{"compound": "silicon (Si)", "system": "substitutional Sb", "method": "HSE06", "remark": "a further charge may be stable; this method missed its lab check", "most positive stable charge [e]": 1, "lowest stable charge state [e]": 0.00}
{"compound": "zinc blende aluminum phosphide", "system": "substitutional Sn impurity at the P site", "method": "r²SCAN with HSE06 band edges", "remark": "a charge may not be stable; this method missed its lab check", "most positive stable charge [e]": 2}
{"compound": "zinc-blende InP", "space_group": "F-43m", "system": "Ni on In's site", "method": "HSE06", "remark": "this method missed its lab check", "most positive stable charge [e]": 0.00, "lowest stable charge state [e]": -1}
{"compound": "h-boron nitride", "space_group": "P6₃/mmc", "system": "substitutional Pd impurity at the B site", "method": "HSE06", "most positive stable charge [e]": 1, "lowest stable charge state [e]": -3}
{"compound": "monoclinic ordered Ga₀.₁₂₅Al₀.₈₇₅N", "space_group": "Cm", "system": "Ti interstitial, ordered phase of the alloy", "method": "r²SCAN with HSE06 band edges", "remark": "a lower state may be missing", "most positive stable charge [e]": 4, "lowest stable charge state [e]": -2}
{"compound": "monoclinic arsenic selenide", "system": "substitutional Cl impurity at the Se site, site 4e (2 × As, mean bond length 2.41 Å)", "method": "HSE06", "remark": "this method missed its lab check", "most positive stable charge [e]": 1, "lowest stable charge state [e]": -1}
{"compound": "ferroelectric LiTaO3", "space_group": "R3c", "system": "La on Ta's site", "method": "DD-RSH-CAM", "remark": "a further charge may be stable", "most positive stable charge [e]": 4, "lowest stable charge state [e]": -2}
{"compound": "triclinic ordered Hf₀.₅Zr₀.₅O₂", "space_group": "P1̄", "system": "substitutional Y impurity at the Zr site, ordered phase of the alloy", "method": "HSE06", "remark": "not checked against measurements", "most positive stable charge [e]": 1, "lowest stable charge state [e]": -1}
{"compound": "HfO2", "space_group": "Pca21", "system": "B on Hf's site", "method": "DD-RSH-CAM", "remark": "the carriers may be the host's own; a charge may not be stable; a further charge may be stable; this method missed its lab check", "most positive stable charge [e]": 3}
{"compound": "zircon-type ZrSiO₄", "system": "substitutional Au impurity at the Si site", "method": "r²SCAN with HSE06 band edges", "most positive stable charge [e]": 1, "lowest stable charge state [e]": -3}
{"compound": "rutile (titanium dioxide)", "system": "substitutional P impurity at the Ti site", "method": "DD-RSH-CAM", "remark": "a further charge may be stable; this method missed its lab check", "most positive stable charge [e]": 1, "lowest stable charge state [e]": 0.00}
{"compound": "ceria (cerium dioxide)", "space_group": "Fm3̄m", "system": "substitutional Ge impurity at the Ce site", "method": "r²SCAN with HSE06 band edges", "remark": "a further charge may be stable", "most positive stable charge [e]": 4, "lowest stable charge state [e]": 0.00}